We ran TASK on neutral antisite N on the Br sublattice in Ba2BrCIN2 (space group Cm) (supercell of 28 atoms) and found that its total magnetic moment per cell is 1.998 μB.
We ran GGA-PBEsol on a Sr substitutional on Pb in plattnerite (lead(IV) oxide) (1 out of 8) (remark: doubtful: the moment doesn't fit the electron count, so bands are partly filled on this k-mesh) and found that its total magnetic moment per cell is 1.299 μB and its largest local magnetic moment (spin contribution) is 0.196 μB.
We ran r²SCAN+D3(BJ) on a neutral In vacancy defect (site 1 of 3) in indium(II) telluride (InTe) (space group C2/m) (supercell of 36 atoms) (remark: doubtful) and found that its total magnetic moment per cell is 0.500 μB and its largest local magnetic moment (spin contribution) is 0.080 μB.
When a Lu substitutional on Mo in molybdic oxide-II (1 out of 8) is calculated with r²SCAN, the total magnetic moment per cell is 3 μB and the largest local magnetic moment (spin contribution) is 1.474 μB.